Computed values

Within HSE06, an Al-for-Si substitution neighboring an O vacancy in zircon-type ZrSiO<sub>4</sub> (charge 0, spin 1/2, about Cs symmetry, nucleus: Zr with 8 O at 2.12 to 2.28 Å, 3.63 Å from the atom with the most spin) (remark: the isotropic part lacks core polarization) is found to have a b(⁹¹Zr) (axial hf coupling, A∥ = a + 2b) of -1.58 MHz. Within HSE06, a Mg-for-Hf substitution neighboring a W-for-Hf substitution in ordered Hf<sub>0.5</sub>Zr<sub>0.5</sub>O<sub>2</sub> [Pc] (polar orthorhombic phase, Hf and Zr in alternate (001) planes, charge -2, spin 1, about C1 symmetry, nucleus: Zr with 7 O at 2.07 to 2.31 Å, 3.4 Å from the atom with the most spin) (remark: hardly checked against measurements for such a metal; the isotropic part lacks core polarization) is found to have a b(⁹¹Zr) (axial hf coupling, A∥ = a + 2b) of -0.50 MHz. Within DD-PBE0 on HSE06 geometries, a Zr-for-La substitution neighboring an O vacancy in hexagonal La<sub>2</sub>O<sub>3</sub> (charge +2, spin 1/2, on the O site with 4 La at a mean 2.39 Å, about C3v symmetry, nucleus: Zr with 6 O at 2.14 to 2.18 Å, part of the defect, 4.04 Å from the atom with the most spin) (remark: hardly checked against measurements for such a metal; the isotropic part lacks core polarization) is found to have a b(⁹¹Zr) (axial hf coupling, A∥ = a + 2b) of -1.56 MHz. A C-for-O substitution neighboring a Cl-for-O substitution in baddeleyite (ZrO<sub>2</sub>) (charge 0, spin 1/2, on the O site with 4 Zr at a mean 2.21 Å and the O site with 3 Zr at a mean 2.09 Å, about C1 symmetry, nucleus: Zr with 6 O at 2.07 to 2.36 Å and 1 C at 2.21 Å, 2.21 Å from the atom with the most spin) was studied in r2SCAN on HSE06 geometries (remark: this charge is never the stable one; the isotropic part lacks core polarization; in a test radical the isotropic part was over 25% off the all-electron value), where its b(⁹¹Zr) (axial hf coupling, A∥ = a + 2b) equals -18.1 MHz. A Zr-for-Hf substitution neighboring interstitial N in monoclinic HfO<sub>2</sub> (charge +2, spin 1/2, about C1 symmetry, nucleus: Zr with 7 O at 2.07 to 2.29 Å and 1 N at 2.40 Å, part of the defect, 2.4 Å from the atom with the most spin) was studied in PBEsol on HSE06 geometries (remark: the isotropic part lacks core polarization), where its b(⁹¹Zr) (axial hf coupling, A∥ = a + 2b) equals 0.41 MHz. A Ca-for-Ga substitution neighboring a Zr-for-Ga substitution in beta-Ga<sub>2</sub>O<sub>3</sub> (charge +1, spin 1/2, on the Ga site with 6 O at a mean 2.00 Å and the Ga site with 6 O at a mean 2.00 Å, about C1 symmetry, nucleus: Zr with 6 O at 1.96 to 2.18 Å, part of the defect, 5.15 Å from the atom with the most spin) was studied in r2SCAN on HSE06 geometries (remark: the isotropic part lacks core polarization; in a test radical the isotropic part was over 25% off the all-electron value), where its b(⁹¹Zr) (axial hf coupling, A∥ = a + 2b) equals -0.04 MHz. Within DD-PBE0 on HSE06 geometries, a C-for-Si substitution neighboring a Zr-for-Si substitution in alpha-quartz SiO<sub>2</sub> (charge -1, spin 1/2, about C1 symmetry, nucleus: Zr with 5 O at 1.94 to 2.13 Å, part of the defect, 3.04 Å from the atom with the most spin) (remark: a lower, rearranged state exists; the isotropic part lacks core polarization) is found to have a b(⁹¹Zr) (axial hf coupling, A∥ = a + 2b) of -2.91 MHz. A Hf-for-Al substitution neighboring a Zr-for-Al substitution in wurtzite AlN (charge -1, spin 1/2, about Cs symmetry, nucleus: Zr with 5 N at 2.11 to 2.67 Å, part of the defect and with the most spin) was studied in HSE06 (remark: hardly checked against measurements for such a metal; the orbital term is left out, and may be large; the isotropic part lacks core polarization), where its b(⁹¹Zr) (axial hf coupling, A∥ = a + 2b) equals 9.70 MHz.